DFT results

Re₂C [P6₃/mmc], r²SCAN geometry by hybrid DFT (HSE06) → ρ₀λ product along a (constant mean free path approximation) 16.4 ×10⁻¹⁶ Ω m², resistivity–mean free path product for transport along c, constant-λ approximation 6.84 ×10⁻¹⁶ Ω m², ratio λ/⟨σ⟩ of mean free path to direction-averaged conductivity (constant λ) 11.2 ×10⁻¹⁶ Ω m²
bixbyite In2O3 [Ia-3], interstitial Zn, in the lowest form on its migration path by hybrid DFT (HSE06) (remark: not checked against measurements) → relaxation volume in charge state +2 with the Fermi level at the valence band maximum 8.2 Å3, charge-state +2 relaxation volume, Fermi level pinned to the conduction band edge 20.1 Å3
diamond cubic silicon, substitutional Ni (Ni_Si), charge +1, spin 1/2, about C3v symmetry, nucleus: Ni with 4 Si at 2.28 to 2.29 Å, part of the defect and with the most spin by PBEsol on HSE06 geometries (remark: transition-metal guests' couplings missed their lab check; sensitive to the k-mesh; rough, as it's sensitive to the k-mesh; the orbital term is left out, and may be large) → axial nickel-61 hyperfine coupling constant b (convention A∥ = a + 2b) -22.4 MHz
β-Si₃N₄(0001) surface with 6.0 NH₂/nm² and 6.0 NH/nm², reaction N-H* + Ir(acac)3 → N-Ir(acac)2* + Hacac (first ligand exchange), lateral cell area of 1.50 nm² by rev-vdW-DF2//r2SCAN+rVV10 (remark: not checked against measurements) → product desorption energy 0.70 eV
TiN(111), with a full layer of O in the places of the next N, and H on one O in three, carrying the product of O-H* + RuO4 → O* and (RuO4·H)*, reaction RuO3(OH)* + H2 → RuHO3* + H2O, slab cell with a surface area of 0.93 nm² by r2SCAN+rVV10 (remark: the reference surface relaxed to a lower form) → d_Ru-H (new bond, product state) 1.55 Å
BF3 adsorbed on α-quartz SiO2(0001) with 9.7 geminal silanols per nm², coverage 0.70 per nm², intact by HSE06-D3//r2SCAN+rVV10 (remark: the same calculation in r2SCAN+rVV10 missed its lab check) → adsorption energy E_ads (negative = exothermic) -0.55 eV
aqueous complex formation ([Co(H₂O)₆]^2+ + CHN₄^- = [Co(CHN₄)(H₂O)₅]^+ + H₂O), ligand, in any protonation state: tetrazolate by r2SCAN-D4/SMD//B3LYP-D4 with no outer waters (remark: the same calculation in ωB97M-V/SMD missed its lab check; the method's mean absolute error on like measurements is 8.8 log units) → log K for binding at 25 °C 6.6
the reaction CH3C(CH)NH2* → CH3C(C)NH2* + H* on Rh(111) by harmonic transition-state theory on r2SCAN+rVV10//rev-vdW-DF2 (remark: the same calculation in rev-vdW-DF2 missed its lab check on barriers; the slab's lower magnetic state isn't used) → log₁₀ of the forward rate constant kf (s⁻¹) at 200 °C 10.0, log₁₀ of the forward rate constant kf (s⁻¹) at 300 °C 10.6, log₁₀ of the forward rate constant kf (s⁻¹) at 400 °C 11.0, log10 kb (s⁻¹ per site, unit coverages) at 300 °C 7.7
solid Cu2(C14H25N2O)2 (C14H25N2O has SMILES COC(=NC1CCCCC1)[N-]C1CCCCC1), molecular crystal, space group P21/c, Z = 2 in the primitive cell by rev-vdW-DF2 → dens. 1.420 g/cc, length of the crystallographic unique axis 11.192 Å, Γ-point frequency of the lowest optical branch 32 cm⁻¹
fluorinated wurtzite ZnO(10-10), with 11.9 F per nm², reaction ZnBr* + F* → Zn vacancy + ZnFBr(g) at a top Zn atom (originally bonded to 4 F and 1 O), 1.34 nm² cell by ωB97M-V//r2SCAN+rVV10 (remark: not checked against measurements; the surface is metastable, as it has a lower form) → energy change on desorption of the etch product 2.57 eV
N_O in low-density a-InGaZnO₄ (5.53 g/cm³), charge 0, with N bonded to Ga at 1.87 Å, Zn at 1.95 Å, In at 2.17 Å by DFT (r2SCAN) (remark: a learned potential made the glass) → Bader charge on that N atom -1.18 e
orthorhombic (oIII, Pca2_1) Hf₀.₅Zr₀.₅O₂ with 3.12% of its oxygen sites left vacant without charge compensation, single-domain (111) epitaxial film at -2% in-plane biaxial strain, single Hf₁₆Zr₁₆O₆₂ SQS, 1 ∥ long axis, 3 ∥ polarization defined relative to the fluorite phase by DFT-LDA (remark: not checked against measurements) → elastic tensor component C11 437 GPa, elastic tensor component C22 398 GPa, elastic tensor component C33 325 GPa, elastic tensor component C23 134 GPa, elastic tensor component C13 143 GPa, elastic tensor component C12 197 GPa
IrAl [Pm3̄m], Co replacing Al (Co_Al) by RPBE → Co defect site moment along the supercell's total magnetic moment 1.77 Bohr magnetons
SiClF₂* ⟶ SiF₂* + Cl* dissociation on the mixed Ru/Si-terminated (110) facet of RuSi (CsCl type) by harmonic transition-state theory on rev-vdW-DF2 (remark: this method missed its lab check on barriers) → log₁₀ of the forward rate constant kf (s⁻¹) at 200 °C 4.9, log₁₀ of the forward rate constant kf (s⁻¹) at 300 °C 6.2, log₁₀ of the forward rate constant kf (s⁻¹) at 400 °C 7.2, log10 kb (s⁻¹ per site, unit coverages) at 300 °C 9.7
atomic F(ads) layer on ZrSi₂(021) (Si-term., c < a < b), lateral cell area: 0.92 nm² by rev-vdW-DF2 (remark: lies above a mixture of thinner and denser layers in rev-vdW-DF2) → surface work function at 4.4 adsorbates/nm² 5.16 eV, mean Bader partial charge summed over each adsorbate, at 4.4 adsorbates per square nanometer -0.86 e
hydroxylated m-HfO₂(1̄11) surface (OH coverage: 2.3 nm⁻² terminal, 2.3 nm⁻² bridging), gain peak (mostly the antisymmetric C-H stretch of CH3 bonded to C) in the infrared difference spectrum (after less before, reacting groups only, field normal to the surface, 20 cm-1 line width) of the step O-H* + ZnEt2 → O-ZnEt* + C2H6, A_cell = 1.3 nm² by r2SCAN+rVV10 (remark: such values missed their lab check in r2SCAN+rVV10; the product may have lower forms) → ν̃_harm 3037 cm⁻¹